Simulation summary

reaction Co(acac)2* → Co(CH3C(O)CHC(CH2)O)(acac)* + H* on Co/Si-terminated CoSi(100), acac: acetylacetonate / harmonic transition-state theory on r2SCAN+rVV10//rev-vdW-DF2 (remark: the same calculation in rev-vdW-DF2 missed its lab check on barriers; the energy of spin polarization is rev-vdW-DF2's; may be bound too weakly, as this method favours another spin; the slab's lower magnetic state isn't used) / log10 of the site-normalized backward rate constant in s⁻¹ at unit coverages, 300 °C: 9.7
pyridine adsorbed on bare RuO2(110), non-dissociative adsorption, θ = 0.85 nm⁻² / vdW-DF2 (remark: the same calculation in r2SCAN+rVV10 missed its lab check) / ΔE_ads (negative means binding): -1.76 eV
the gas-phase dissociative electron attachment e⁻ + SiF3Cl → SiF3 + Cl⁻ / CCSD(T)//ωB97X-D3(BJ) (remark: not checked against measurements) / minimum energy thermochemically required for the reaction at 0 K: 1.53 eV
neutral complex [Sn(NH₂OH)(OH)₄(H₂O)] in water, distorted octahedral, singlet, ligand bound by 1 amine N, protonated at O on N; ligand, in any protonation state: hydroxylamine / B3LYP-D4/C-PCM with no outer waters / r(Sn–N_amine): 2.305 Å / shortest Sn–O(hydroxo) bond distance: 2.029 Å / greatest tin–oxygen distance to coordinated OH⁻: 2.050 Å / Sn–OH₂ distance: 2.346 Å